r2SCAN+rVV10 run on α-cristobalite SiO2(101) slab with single (Q3) silanols at a coverage of 4.9 nm⁻², surface O atom (bonded to Si, and to Hf of the adsorbate; 0.4 Å below the adsorbate-free surface's top heavy atom) beside the adsorbed product of the step O-Hf(C5H5)(NMe2)2* + NH3 → O-Hf(C5H5)(NH2)(NMe2)* + HNMe2 (earlier: HfCp(NMe2)3 binds at O-H and loses NMe2 as HNMe2), θ = 0.61 nm⁻² (remark: the product may have lower forms) finished: O–Si bond length = 1.60 Å, substrate–adsorbate bond distance d(O–Hf) = 1.95 Å